Simulation summary

Task: estimate the ωB97X-D3(BJ) result for gaseous VBr4⁻ (triplet, anion of: vanadium tetrabromide).
Answer: distance from the vanadium centre to a ligand bromine atom 2.375 angstrom, Br-V-Br bond angle (min.) 109 ° and largest Br–V–Br bond angle 110 °

Q: What does PBE0-D3(BJ) give for gaseous VBr4?
A: The distance from the central V to the ligand Br atom is 2.273 angstrom, the IAO atomic charge at the V center is 1.04 e and the QTAIM charge on the central V is 1.70 e.

Task: estimate the ωB97X-D3(BJ) result for gaseous VBr4⁺ (singlet, cation of: vanadium tetrabromide).
Answer: distance from the vanadium centre to a ligand bromine atom 2.187 angstrom, Br-V-Br bond angle (min.) 109 ° and largest Br–V–Br bond angle 110 °